According to PET-OMat-S (machine-learned potential), AgNiCu4 [Amm2] has a formation enthalpy of 0.07 eV/atom. At the HSE06 level, Ni4Co4N [I4/mmm] (1 + 1 superlattice) shows a calculated band-gap energy of 0.00 eV. At the LDA level, AgCd4 [I4/m] shows an electronic DOS in a window of about ±0.4 eV centered on the Fermi energy of 0.349 states/eV per atom. According to PET-OMat-S (machine-learned potential), Fe2Ni5Pd5 [Pmmm] (1 + 1 superlattice) has a formation enthalpy of -0.04 eV/atom. According to PBEsol+SOC, Pt2NdSiGe [I4mm] (1 + 1 superlattice) has a magnetic moment of 0.68 μ_B/atom. According to r2SCAN, AuSr2 [Fm-3m] has an electronic DOS in a window of about ±0.4 eV centered on the Fermi energy of 0.961 states/eV per atom. According to LDA, Cu2C2N2SeS [Pm] (1 + 1 superlattice) has a harmonic mean of the directional hole effective masses of 0.613 m_0. According to SG4, AgAsS [Pnma] has a formation enthalpy of -0.01 eV/atom. At the SevenNet-l3i5 (machine-learned potential) level, CoPdMnNi [P3m1] (3 + 3 superlattice) shows a Hill-averaged shear modulus GH of 73.73 GPa, a VRH-averaged elastic modulus E of 201.4 GPa, a VRH Poisson's ratio of 0.365, a polycrystalline longitudinal sound velocity of 6.048 km s⁻¹, a polycrystalline transverse sound velocity of 2.784 km s⁻¹ and a θD^el of 405.9 K. At the DD-r2SCANH level, AlInGaScN4 [Pm] (1 + 1 superlattice) (remark: doubtful: the cells may differ in a second way, such as a distortion that only some of them made, so their differences needn't come from the stated change) shows an energy at which optical absorption first reaches 10 per micrometre of 4.372 eV. According to optPBE-vdW, AuAlZn [P4/mmm] (4 + 4 superlattice) has a calculated band-gap energy of 0.00 eV. According to PET-OMAD-S (machine-learned potential), AgYLi2 [F-43m] has a Hill-averaged shear modulus GH of 5.40 GPa, a VRH-averaged elastic modulus E of 15.50 GPa, a C11 of 43.53 GPa, a C12 of 37.91 GPa, a C44 of 8.36 GPa and a max. Γ phonon freq. (computed cell) of 328.2 1/cm.